Relaxed structures from a DFT study of these cases:
- MoO2Cl2 adsorbed on a full inhibitor layer of butanethiol (bound by BuSH → C4H9S* + ½ H2; 5.6 per nm²) on bare TiN(100)
- the reaction [C4H9S]* + MoO2Cl2 → Cl* + [C4H9S]MoO2Cl at a full inhibitor layer of butanethiol (bound by BuSH → C4H9S* + ½ H2; 5.6 per nm²) on bare TiN(100)
- MoO2Cl2 adsorbed on a full inhibitor layer of butanethiol (bound by BuSH → C4H9S* + ½ H2; 5.6 per nm²), less one molecule per cell, on bare TiN(100)
- the reaction [C4H9S]* + MoO2Cl2 → Cl* + [C4H9S]MoO2Cl at a full inhibitor layer of butanethiol (bound by BuSH → C4H9S* + ½ H2; 5.6 per nm²), less one molecule per cell, on bare TiN(100)

They can include metastable forms and reference structures, such as a clean host or a free molecule. Learned potentials proposed many of the starting structures, and made any amorphous part.

A slab (C36Cl2H81MoN80O2S9Ti80), relaxed in r2SCAN+rVV10 with the first 80 atoms held:
291
Lattice="13.3585 0 0 0 13.3585 0 0 0 30" pbc="T T F"
N 0 0 6
N 6.679 0 6
Ti 4.676 0.668 6
Ti 11.355 0.668 6
N 2.672 1.336 6
N 9.351 1.336 6
Ti 0.668 2.004 6
Ti 7.347 2.004 6
N 5.343 2.672 6
N 12.023 2.672 6
Ti 3.34 3.34 6
Ti 10.019 3.34 6
N 1.336 4.008 6
N 8.015 4.008 6
Ti 6.011 4.676 6
Ti 12.691 4.676 6
N 4.008 5.343 6
N 10.687 5.343 6
Ti 2.004 6.011 6
Ti 8.683 6.011 6
N 0 6.679 6
N 6.679 6.679 6
Ti 4.676 7.347 6
Ti 11.355 7.347 6
N 2.672 8.015 6
N 9.351 8.015 6
Ti 0.668 8.683 6
Ti 7.347 8.683 6
N 5.343 9.351 6
N 12.023 9.351 6
Ti 3.34 10.019 6
Ti 10.019 10.019 6
N 1.336 10.687 6
N 8.015 10.687 6
Ti 6.011 11.355 6
Ti 12.691 11.355 6
N 4.008 12.023 6
N 10.687 12.023 6
Ti 2.004 12.691 6
Ti 8.683 12.691 6
Ti 0 0 8.112
Ti 6.679 0 8.112
N 4.676 0.668 8.112
N 11.355 0.668 8.112
Ti 2.672 1.336 8.112
Ti 9.351 1.336 8.112
N 0.668 2.004 8.112
N 7.347 2.004 8.112
Ti 5.343 2.672 8.112
Ti 12.023 2.672 8.112
N 3.34 3.34 8.112
N 10.019 3.34 8.112
Ti 1.336 4.008 8.112
Ti 8.015 4.008 8.112
N 6.011 4.676 8.112
N 12.691 4.676 8.112
Ti 4.008 5.343 8.112
Ti 10.687 5.343 8.112
N 2.004 6.011 8.112
N 8.683 6.011 8.112
Ti 0 6.679 8.112
Ti 6.679 6.679 8.112
N 4.676 7.347 8.112
N 11.355 7.347 8.112
Ti 2.672 8.015 8.112
Ti 9.351 8.015 8.112
N 0.668 8.683 8.112
N 7.347 8.683 8.112
Ti 5.343 9.351 8.112
Ti 12.023 9.351 8.112
N 3.34 10.019 8.112
N 10.019 10.019 8.112
Ti 1.336 10.687 8.112
Ti 8.015 10.687 8.112
N 6.011 11.355 8.112
N 12.691 11.355 8.112
Ti 4.008 12.023 8.112
Ti 10.687 12.023 8.112
N 2.004 12.691 8.112
N 8.683 12.691 8.112
Ti 4.695 0.655 10.213
Ti 11.373 0.671 10.218
N 2.678 1.336 10.234
Ti 0.653 1.997 10.209
Ti 7.363 2.022 10.241
Ti 10.022 3.322 10.246
Ti 5.997 4.66 10.245
Ti 12.7 4.686 10.221
N 10.681 5.347 10.24
Ti 1.981 6.004 10.241
Ti 8.664 6.025 10.211
Ti 4.682 7.335 10.238
Ti 11.337 7.373 10.221
Ti 0.677 8.69 10.222
Ti 7.329 8.678 10.236
Ti 3.332 10 10.231
Ti 10.024 10.034 10.223
Ti 12.676 11.345 10.231
Ti 6.028 11.357 10.222
Ti 2.018 12.666 10.201
Ti 8.675 12.699 10.245
N 6.686 0.012 10.268
N 9.361 1.331 10.28
N 5.343 2.665 10.275
N 12.026 2.681 10.261
Ti 3.339 3.36 10.254
N 1.329 4 10.275
N 8.016 4.015 10.277
N 3.993 5.346 10.281
N 6.672 6.668 10.274
N 13.344 6.693 10.266
N 2.673 7.998 10.273
N 9.337 8.032 10.263
N 5.335 9.353 10.269
N 12.024 9.351 10.266
N 1.33 10.686 10.264
N 8.02 10.683 10.27
N 4.02 12.004 10.257
N 10.682 12.037 10.27
N 0.012 13.341 10.261
N 4.623 0.619 12.247
N 11.445 0.696 12.246
Ti 2.693 1.334 12.214
N 0.712 1.933 12.24
Ti 10.678 5.349 12.223
N 8.726 6.056 12.241
N 2.08 12.698 12.217
N 7.422 2.039 12.294
N 5.938 4.639 12.307
N 12.65 4.746 12.281
N 1.906 5.98 12.296
N 11.278 7.342 12.282
N 4.726 7.372 12.271
N 0.719 8.71 12.257
N 7.275 8.651 12.292
N 3.272 9.979 12.29
N 10.076 10.059 12.258
N 12.629 11.33 12.297
N 6.074 11.386 12.253
N 8.619 12.666 12.299
Ti 6.669 0.036 12.374
Ti 9.387 1.337 12.393
Ti 5.35 2.661 12.39
Ti 12.058 2.667 12.374
N 3.325 3.327 12.441
N 10.037 3.347 12.424
Ti 1.274 3.998 12.37
Ti 8.023 4.026 12.396
Ti 3.971 5.334 12.401
Ti 6.692 6.645 12.381
Ti 13.325 6.726 12.368
Ti 2.684 7.982 12.374
Ti 9.328 8.057 12.373
Ti 12.03 9.341 12.38
Ti 5.336 9.367 12.381
Ti 1.332 10.707 12.372
Ti 8.027 10.678 12.378
Ti 4.032 11.979 12.359
Ti 10.683 12.059 12.383
Ti 0.036 13.319 12.368
S 10.283 0.128 14.499
S 6.08 1.443 14.523
S 13.317 3.017 14.517
S 7.656 5.405 14.537
S 3.591 6.704 14.524
S 12.934 8.194 14.543
S 8.912 9.465 14.513
S 4.926 10.783 14.504
S 0.982 12.181 14.478
H 3.948 0.345 14.736
H 12.015 5.002 14.853
H 1.393 5.925 15.14
H 2.749 9.945 15.135
H 5.489 4.588 15.196
H 6.731 8.647 15.166
H 12.155 11.495 15.234
H 8.093 12.686 15.157
H 10.743 7.461 15.274
C 4.608 0.884 15.43
H 3.604 2.793 15.365
H 10.475 3.158 15.532
C 12.367 4.197 15.513
C 6.443 4.726 15.716
C 2.348 6.021 15.669
C 7.681 8.811 15.686
C 3.699 10.1 15.66
C 13.126 11.645 15.717
C 9.047 12.853 15.669
C 11.704 7.642 15.77
H 1.913 1.109 16.015
H 6.798 3.734 16.008
H 2.68 5.019 15.951
H 8.046 7.833 16.009
H 4.066 9.115 15.957
H 9.408 11.877 16.004
C 3.857 2.02 16.106
H 0.103 10.674 16.088
H 4.941 0.153 16.171
H 13.059 4.649 16.229
H 12.06 6.691 16.166
C 11.205 3.547 16.252
H 12.684 0.264 16.432
H 8.401 1.368 16.496
H 11.135 9.575 16.526
H 7.078 10.697 16.521
H 10.124 5.367 16.637
H 5.858 6.587 16.614
H 1.839 7.895 16.57
H 3.045 11.94 16.557
C 8.887 0.449 16.842
C 2.582 1.519 16.777
H 4.51 2.494 16.845
H 11.579 2.68 16.809
C 13.033 12.667 16.841
H 1.555 3.414 16.886
C 6.273 5.624 16.93
C 2.209 6.917 16.893
C 11.547 8.637 16.911
C 7.503 9.751 16.87
C 3.511 11.001 16.873
H 9.879 0.737 17.206
C 10.536 4.528 17.208
H 0.677 12.848 17.244
H 3.204 7.083 17.323
H 12.539 8.87 17.319
H 8.487 9.985 17.291
H 4.489 11.262 17.292
H 2.837 0.692 17.447
H 8.633 3.512 17.405
H 7.257 5.831 17.368
H 5.633 8.928 17.549
H 1.677 10.089 17.529
C 1.859 2.606 17.554
H 4.381 4.813 17.556
H 0.285 6.213 17.556
H 9.67 7.859 17.626
H 11.113 12.026 17.572
H 7.075 12.96 17.643
H 11.301 4.946 17.874
C 2.661 10.334 17.948
H 0.96 2.22 18.04
C 9.434 3.894 18.042
C 5.372 4.994 17.988
C 1.29 6.349 17.97
C 10.66 8.099 18.031
C 6.622 9.157 17.965
C 12.118 12.211 17.969
C 8.092 13.186 17.983
H 3.117 9.376 18.224
H 8.548 12.225 18.248
H 2.5 3.034 18.331
H 5.768 4.009 18.265
H 1.64 5.354 18.261
H 7.042 8.198 18.286
H 11.075 7.153 18.394
H 12.473 11.249 18.355
H 9.817 3.054 18.626
H 11.702 0.836 18.743
H 8.995 4.611 18.738
O 4.818 0.415 18.842
H 0.825 8.233 18.948
H 10.131 10.035 18.868
H 6.055 11.046 18.888
H 2.055 12.163 18.947
H 7.524 1.657 19.009
H 4.834 6.837 19.005
C 12.053 13.224 19.104
C 8.041 0.717 19.215
C 5.24 5.85 19.24
C 1.205 7.241 19.203
C 10.527 9.07 19.196
C 6.475 10.077 19.171
C 2.492 11.192 19.192
H 13.042 0.018 19.545
H 9.048 0.959 19.563
H 7.445 10.267 19.639
H 6.214 6 19.714
H 2.19 7.373 19.658
H 11.498 9.257 19.661
H 3.459 11.374 19.669
H 5.821 9.638 19.929
H 1.844 10.711 19.928
H 11.378 12.898 19.898
H 7.526 0.218 20.039
H 4.586 5.377 19.975
H 0.544 6.811 19.958
H 9.859 8.678 19.966
Mo 4.559 0.967 20.419
O 5.291 2.474 20.607
Cl 2.34 1.171 20.825
Cl 5.378 12.826 21.908

A slab (C36Cl2H81MoN80O2S9Ti80), relaxed in r2SCAN+rVV10 with the first 80 atoms held:
291
Lattice="13.3585 0 0 0 13.3585 0 0 0 30" pbc="T T F"
N 0 0 6
N 6.679 0 6
Ti 4.676 0.668 6
Ti 11.355 0.668 6
N 2.672 1.336 6
N 9.351 1.336 6
Ti 0.668 2.004 6
Ti 7.347 2.004 6
N 5.343 2.672 6
N 12.023 2.672 6
Ti 3.34 3.34 6
Ti 10.019 3.34 6
N 1.336 4.008 6
N 8.015 4.008 6
Ti 6.011 4.676 6
Ti 12.691 4.676 6
N 4.008 5.343 6
N 10.687 5.343 6
Ti 2.004 6.011 6
Ti 8.683 6.011 6
N 0 6.679 6
N 6.679 6.679 6
Ti 4.676 7.347 6
Ti 11.355 7.347 6
N 2.672 8.015 6
N 9.351 8.015 6
Ti 0.668 8.683 6
Ti 7.347 8.683 6
N 5.343 9.351 6
N 12.023 9.351 6
Ti 3.34 10.019 6
Ti 10.019 10.019 6
N 1.336 10.687 6
N 8.015 10.687 6
Ti 6.011 11.355 6
Ti 12.691 11.355 6
N 4.008 12.023 6
N 10.687 12.023 6
Ti 2.004 12.691 6
Ti 8.683 12.691 6
Ti 0 0 8.112
Ti 6.679 0 8.112
N 4.676 0.668 8.112
N 11.355 0.668 8.112
Ti 2.672 1.336 8.112
Ti 9.351 1.336 8.112
N 0.668 2.004 8.112
N 7.347 2.004 8.112
Ti 5.343 2.672 8.112
Ti 12.023 2.672 8.112
N 3.34 3.34 8.112
N 10.019 3.34 8.112
Ti 1.336 4.008 8.112
Ti 8.015 4.008 8.112
N 6.011 4.676 8.112
N 12.691 4.676 8.112
Ti 4.008 5.343 8.112
Ti 10.687 5.343 8.112
N 2.004 6.011 8.112
N 8.683 6.011 8.112
Ti 0 6.679 8.112
Ti 6.679 6.679 8.112
N 4.676 7.347 8.112
N 11.355 7.347 8.112
Ti 2.672 8.015 8.112
Ti 9.351 8.015 8.112
N 0.668 8.683 8.112
N 7.347 8.683 8.112
Ti 5.343 9.351 8.112
Ti 12.023 9.351 8.112
N 3.34 10.019 8.112
N 10.019 10.019 8.112
Ti 1.336 10.687 8.112
Ti 8.015 10.687 8.112
N 6.011 11.355 8.112
N 12.691 11.355 8.112
Ti 4.008 12.023 8.112
Ti 10.687 12.023 8.112
N 2.004 12.691 8.112
N 8.683 12.691 8.112
Ti 4.667 0.666 10.238
Ti 11.377 0.668 10.224
Ti 7.362 2.011 10.218
Ti 3.322 3.345 10.246
Ti 5.997 4.66 10.246
Ti 12.715 4.666 10.224
N 10.688 5.338 10.239
Ti 1.986 5.999 10.225
Ti 8.666 6.023 10.203
Ti 4.683 7.348 10.223
Ti 11.342 7.361 10.212
Ti 0.683 8.687 10.223
Ti 7.329 8.677 10.231
Ti 3.327 10.013 10.231
Ti 10.026 10.027 10.216
Ti 12.682 11.342 10.231
Ti 6.024 11.362 10.218
Ti 2.016 12.695 10.23
Ti 8.676 12.694 10.235
N 6.678 0.009 10.261
N 2.673 1.34 10.265
N 9.363 1.326 10.276
Ti 0.673 2.009 10.251
N 5.34 2.665 10.282
N 12.025 2.674 10.252
Ti 10.017 3.317 10.252
N 1.334 4.003 10.254
N 8.014 4.014 10.268
N 4 5.346 10.278
N 6.673 6.667 10.266
N 13.347 6.685 10.258
N 2.674 8.004 10.27
N 9.339 8.027 10.255
N 12.027 9.344 10.264
N 5.335 9.359 10.266
N 1.332 10.693 10.264
N 8.019 10.679 10.265
N 4.013 12.014 10.27
N 10.683 12.029 10.259
N 0.012 13.35 10.279
N 7.412 2.043 12.232
Ti 10.676 5.349 12.219
N 8.729 6.05 12.231
N 4.733 7.378 12.244
N 6.078 11.387 12.241
N 4.64 0.634 12.299
N 11.415 0.675 12.251
N 0.665 1.979 12.324
Ti 12.022 2.672 12.337
N 5.945 4.644 12.311
N 12.656 4.71 12.342
N 1.935 6.008 12.265
N 11.275 7.328 12.259
N 0.724 8.712 12.267
N 7.275 8.651 12.286
N 3.273 9.983 12.289
N 10.074 10.042 12.252
N 12.617 11.315 12.274
N 2.062 12.705 12.265
N 8.615 12.656 12.283
Ti 6.686 0.02 12.387
Ti 9.373 1.306 12.38
Ti 2.669 1.352 12.385
Ti 5.354 2.644 12.369
N 10.014 3.343 12.411
N 3.366 3.351 12.35
Ti 8.023 4.023 12.382
Ti 4.003 5.363 12.383
Ti 6.697 6.645 12.374
Ti 13.334 6.692 12.362
Ti 2.682 7.993 12.382
Ti 9.329 8.047 12.365
Ti 12.032 9.314 12.357
Ti 5.335 9.369 12.373
Ti 1.33 10.697 12.389
Ti 8.031 10.666 12.365
Ti 4.03 12.008 12.373
Ti 10.683 12.034 12.376
Ti 0.023 13.307 12.381
Ti 1.341 4.041 12.497
O 1.241 3.991 14.307
S 6.509 1.361 14.527
S 7.665 5.411 14.519
S 3.674 6.839 14.522
S 12.945 7.941 14.508
S 8.931 9.395 14.507
S 4.953 10.817 14.482
S 0.867 11.988 14.51
S 10.266 13.311 14.507
Cl 2.611 1.536 14.884
S 12.146 2.452 14.94
H 10.774 7.006 15.015
H 6.738 8.586 15.123
H 12.047 11.1 15.096
H 5.515 4.554 15.197
H 2.794 9.994 15.18
H 8.127 12.453 15.235
H 9.859 2.639 15.399
H 10.612 4.238 15.363
H 1.553 6.14 15.416
H 4.646 0.205 15.521
C 11.712 7.13 15.573
C 12.996 11.248 15.627
C 6.469 4.726 15.707
C 7.685 8.732 15.656
C 3.742 10.206 15.687
C 9.104 12.601 15.709
C 10.705 3.227 15.769
H 12.104 6.14 15.825
C 2.551 6.257 15.835
C 5.596 0.584 15.892
Mo 0.771 3.173 15.91
H 0.014 10.259 15.898
H 6.857 3.752 16.01
H 8.037 7.745 15.961
H 9.493 11.614 15.964
H 2.912 5.266 16.131
H 4.132 9.256 16.054
H 6.187 13.077 16.203
H 3.069 12.105 16.443
H 7.048 10.586 16.531
H 5.805 6.568 16.587
H 11.057 8.919 16.56
H 12.359 13.073 16.569
H 8.479 1.051 16.677
H 4.788 2.395 16.706
H 2.071 8.144 16.719
O 0.267 4.507 16.783
C 11.475 7.944 16.836
C 3.549 11.198 16.825
C 9.013 0.132 16.941
C 6.29 5.642 16.909
C 7.5 9.644 16.86
C 12.82 12.122 16.859
C 5.386 1.545 17.05
C 2.532 7.201 17.03
H 10.026 0.427 17.231
H 4.531 11.496 17.209
C 10.731 3.26 17.285
H 9.15 4.71 17.285
H 7.276 5.922 17.298
H 9.589 7.041 17.334
H 3.562 7.437 17.324
H 12.44 8.139 17.32
H 8.482 9.893 17.276
H 0.446 12.377 17.258
H 6.355 1.951 17.368
H 8.599 3.068 17.524
H 5.672 8.726 17.529
H 11.534 3.915 17.629
H 1.741 10.313 17.577
H 11.003 11.199 17.567
Cl 1.105 1.729 17.738
H 10.943 2.266 17.688
H 4.494 4.717 17.661
C 9.389 3.775 17.802
C 10.552 7.238 17.819
H 3.729 0.488 17.889
H 0.753 6.414 17.942
C 6.645 9.004 17.948
H 7.343 12.474 17.852
C 5.492 4.983 18.028
C 2.726 10.605 17.961
C 12 11.447 17.951
H 10.978 6.258 18.062
C 8.342 12.817 18.132
C 4.69 0.879 18.23
C 1.781 6.634 18.232
H 12.465 10.489 18.215
H 5.973 4.038 18.296
H 7.116 8.068 18.264
H 3.204 9.68 18.296
H 8.906 11.916 18.398
H 2.222 5.669 18.511
H 5.282 0.014 18.557
H 9.909 9.02 18.879
H 5.934 10.829 18.891
H 2.075 12.477 18.858
H 4.881 6.805 19.044
H 11.446 13.289 18.954
H 7.686 1.282 19.112
H 3.843 2.665 19.112
C 10.337 8.037 19.097
C 2.557 11.541 19.149
H 1.257 8.5 19.212
C 6.441 9.899 19.162
C 11.882 12.316 19.195
C 8.247 0.373 19.345
C 9.377 3.997 19.307
C 5.368 5.854 19.27
C 4.462 1.815 19.407
C 1.774 7.565 19.438
H 8.399 4.347 19.646
H 10.12 4.741 19.602
H 11.283 8.201 19.619
H 7.397 10.167 19.62
H 3.524 11.793 19.59
H 12.866 12.507 19.629
H 9.24 0.674 19.686
H 6.353 6.083 19.687
H 5.405 2.203 19.801
H 9.604 3.073 19.844
H 9.66 7.523 19.783
H 2.787 7.82 19.761
H 5.834 9.401 19.922
H 1.947 11.077 19.929
H 4.784 5.355 20.046
H 11.258 11.847 19.96
H 3.946 1.301 20.221
H 7.744 13.237 20.178
H 1.266 7.098 20.284

A slab (C36Cl2H81MoN80O2S9Ti80, net moment 0.9 μB), relaxed in r2SCAN+rVV10 with the first 80 atoms held:
291
Lattice="13.3585 0 0 0 13.3585 0 0 0 30" pbc="T T F"
N 0 0 6
N 6.679 0 6
Ti 4.676 0.668 6
Ti 11.355 0.668 6
N 2.672 1.336 6
N 9.351 1.336 6
Ti 0.668 2.004 6
Ti 7.347 2.004 6
N 5.343 2.672 6
N 12.023 2.672 6
Ti 3.34 3.34 6
Ti 10.019 3.34 6
N 1.336 4.008 6
N 8.015 4.008 6
Ti 6.011 4.676 6
Ti 12.691 4.676 6
N 4.008 5.343 6
N 10.687 5.343 6
Ti 2.004 6.011 6
Ti 8.683 6.011 6
N 0 6.679 6
N 6.679 6.679 6
Ti 4.676 7.347 6
Ti 11.355 7.347 6
N 2.672 8.015 6
N 9.351 8.015 6
Ti 0.668 8.683 6
Ti 7.347 8.683 6
N 5.343 9.351 6
N 12.023 9.351 6
Ti 3.34 10.019 6
Ti 10.019 10.019 6
N 1.336 10.687 6
N 8.015 10.687 6
Ti 6.011 11.355 6
Ti 12.691 11.355 6
N 4.008 12.023 6
N 10.687 12.023 6
Ti 2.004 12.691 6
Ti 8.683 12.691 6
Ti 0 0 8.112
Ti 6.679 0 8.112
N 4.676 0.668 8.112
N 11.355 0.668 8.112
Ti 2.672 1.336 8.112
Ti 9.351 1.336 8.112
N 0.668 2.004 8.112
N 7.347 2.004 8.112
Ti 5.343 2.672 8.112
Ti 12.023 2.672 8.112
N 3.34 3.34 8.112
N 10.019 3.34 8.112
Ti 1.336 4.008 8.112
Ti 8.015 4.008 8.112
N 6.011 4.676 8.112
N 12.691 4.676 8.112
Ti 4.008 5.343 8.112
Ti 10.687 5.343 8.112
N 2.004 6.011 8.112
N 8.683 6.011 8.112
Ti 0 6.679 8.112
Ti 6.679 6.679 8.112
N 4.676 7.347 8.112
N 11.355 7.347 8.112
Ti 2.672 8.015 8.112
Ti 9.351 8.015 8.112
N 0.668 8.683 8.112
N 7.347 8.683 8.112
Ti 5.343 9.351 8.112
Ti 12.023 9.351 8.112
N 3.34 10.019 8.112
N 10.019 10.019 8.112
Ti 1.336 10.687 8.112
Ti 8.015 10.687 8.112
N 6.011 11.355 8.112
N 12.691 11.355 8.112
Ti 4.008 12.023 8.112
Ti 10.687 12.023 8.112
N 2.004 12.691 8.112
N 8.683 12.691 8.112
Ti 4.666 0.667 10.24
Ti 11.378 0.668 10.226
Ti 7.361 2.012 10.218
N 12.024 2.673 10.246
Ti 3.323 3.345 10.24
Ti 5.997 4.66 10.247
Ti 12.714 4.666 10.218
N 10.688 5.338 10.24
Ti 1.986 5.997 10.223
Ti 8.667 6.023 10.203
Ti 4.684 7.349 10.223
Ti 11.342 7.36 10.213
Ti 0.683 8.687 10.223
Ti 7.329 8.676 10.231
Ti 3.327 10.013 10.232
Ti 10.026 10.026 10.216
Ti 12.682 11.343 10.231
Ti 6.024 11.362 10.218
Ti 2.016 12.695 10.232
Ti 8.676 12.694 10.234
N 6.677 0.009 10.261
N 2.672 1.34 10.265
N 9.362 1.327 10.276
Ti 0.672 2.011 10.252
N 5.339 2.665 10.283
Ti 10.017 3.317 10.254
N 1.334 4.003 10.258
N 8.014 4.014 10.268
N 4 5.346 10.276
N 6.674 6.667 10.266
N 13.347 6.685 10.257
N 2.674 8.003 10.271
N 9.339 8.026 10.255
N 12.027 9.343 10.264
N 5.336 9.359 10.267
N 1.332 10.693 10.264
N 8.019 10.679 10.264
N 4.013 12.015 10.27
N 10.684 12.029 10.259
N 0.012 13.351 10.28
N 7.41 2.043 12.232
Ti 10.674 5.348 12.219
N 8.729 6.049 12.231
N 4.733 7.378 12.244
N 6.078 11.387 12.241
N 4.638 0.634 12.302
N 11.415 0.675 12.251
N 0.665 1.984 12.326
Ti 12.024 2.677 12.337
N 3.359 3.355 12.346
N 5.945 4.644 12.312
N 12.663 4.703 12.335
N 1.937 6.002 12.263
N 11.276 7.327 12.26
N 0.723 8.711 12.268
N 7.275 8.651 12.287
N 3.273 9.983 12.29
N 10.075 10.043 12.252
N 12.617 11.316 12.274
N 2.062 12.705 12.266
N 8.616 12.657 12.283
Ti 6.685 0.019 12.386
Ti 9.372 1.305 12.376
Ti 2.668 1.354 12.381
Ti 5.358 2.643 12.369
N 10.014 3.343 12.412
Ti 8.022 4.023 12.382
Ti 4.001 5.361 12.378
Ti 6.697 6.645 12.373
Ti 13.337 6.692 12.357
Ti 2.684 7.995 12.381
Ti 9.33 8.048 12.364
Ti 12.033 9.312 12.356
Ti 5.336 9.369 12.374
Ti 1.33 10.697 12.388
Ti 8.032 10.666 12.364
Ti 4.03 12.008 12.373
Ti 10.683 12.034 12.378
Ti 0.021 13.306 12.381
Ti 1.335 4.042 12.537
O 1.276 4.015 14.328
S 6.506 1.363 14.526
S 7.669 5.41 14.52
S 3.676 6.841 14.524
S 12.951 7.93 14.509
S 8.934 9.394 14.508
S 4.954 10.818 14.482
S 0.865 11.981 14.512
S 10.265 13.31 14.51
Cl 2.594 1.524 14.888
S 12.142 2.469 14.93
H 10.78 6.989 15.007
H 6.741 8.583 15.123
H 12.043 11.088 15.086
H 5.519 4.551 15.201
H 2.796 9.993 15.179
H 8.122 12.454 15.23
H 9.857 2.623 15.41
H 10.587 4.232 15.373
H 1.559 6.142 15.433
H 4.638 0.208 15.513
C 11.717 7.111 15.567
C 12.99 11.234 15.621
C 6.474 4.724 15.71
C 7.688 8.73 15.656
C 3.743 10.206 15.687
C 9.097 12.601 15.707
C 10.697 3.221 15.775
H 12.11 6.121 15.816
C 2.559 6.262 15.845
C 5.587 0.587 15.888
Mo 0.769 3.159 15.935
H 0.008 10.244 15.889
H 6.863 3.751 16.013
H 8.04 7.744 15.962
H 9.484 11.613 15.964
H 2.923 5.271 16.14
H 4.135 9.257 16.055
H 6.176 13.081 16.203
H 3.067 12.104 16.44
H 7.05 10.584 16.531
H 5.81 6.566 16.589
H 11.06 8.896 16.559
H 12.348 13.053 16.569
H 8.466 1.048 16.675
H 4.778 2.402 16.695
H 2.083 8.149 16.728
O 0.287 4.502 16.807
C 11.477 7.921 16.833
C 3.549 11.199 16.824
C 9.002 0.131 16.94
C 6.296 5.64 16.911
C 7.501 9.642 16.86
C 12.807 12.101 16.856
C 5.372 1.55 17.043
C 2.546 7.207 17.038
H 10.013 0.429 17.233
H 4.53 11.499 17.207
C 10.736 3.251 17.29
H 9.146 4.69 17.311
H 7.283 5.921 17.298
H 9.591 7.014 17.324
H 3.576 7.445 17.328
H 12.442 8.115 17.319
H 8.483 9.891 17.277
H 0.432 12.354 17.261
H 6.339 1.955 17.366
H 5.672 8.725 17.527
H 8.608 3.044 17.551
H 11.537 3.911 17.63
H 1.742 10.311 17.577
H 10.987 11.178 17.554
Cl 1.063 1.695 17.745
H 10.959 2.257 17.689
H 4.502 4.717 17.667
C 9.395 3.755 17.823
C 10.553 7.212 17.813
H 7.33 12.471 17.847
H 3.71 0.494 17.874
C 6.645 9.002 17.947
C 11.983 11.422 17.942
C 5.501 4.982 18.032
H 0.77 6.418 17.954
C 2.727 10.606 17.961
H 10.98 6.233 18.057
C 8.329 12.814 18.13
C 4.669 0.886 18.22
C 1.799 6.64 18.243
H 12.446 10.463 18.204
H 5.981 4.036 18.299
H 7.115 8.065 18.263
H 3.208 9.682 18.297
H 8.893 11.913 18.395
H 2.242 5.675 18.52
H 5.258 0.023 18.552
H 9.904 8.992 18.872
H 5.934 10.827 18.891
H 2.07 12.476 18.857
H 11.427 13.26 18.953
H 7.669 1.276 19.113
H 3.816 2.675 19.094
H 4.893 6.804 19.05
C 10.332 8.01 19.091
C 2.555 11.542 19.149
H 1.272 8.503 19.225
C 6.44 9.897 19.162
C 11.862 12.286 19.191
C 8.231 0.367 19.344
C 9.399 3.973 19.328
C 5.381 5.852 19.275
C 4.432 1.825 19.394
C 1.792 7.569 19.449
H 10.142 4.72 19.616
H 11.277 8.174 19.615
H 7.396 10.163 19.621
H 3.523 11.799 19.588
H 12.846 12.474 19.627
H 9.224 0.669 19.686
H 8.423 4.318 19.679
H 6.366 6.08 19.69
H 5.373 2.213 19.794
H 9.654 7.495 19.774
H 2.806 7.826 19.769
H 9.636 3.05 19.86
H 5.832 9.398 19.92
H 1.949 11.077 19.929
H 11.237 11.813 19.952
H 4.797 5.354 20.052
H 3.91 1.312 20.205
H 7.729 13.228 20.176
H 1.286 7.101 20.296
